DFT-PBEsol gives Ba2Ca2SiGeS8 in No. 6 (remark: doubtful: the cell and its end members may not have kept one structure) an enthalpy of mixing ΔH_mix from the P21/m end members BaCaGeS4 and BaCaSiS4 of 0.954 meV/atom.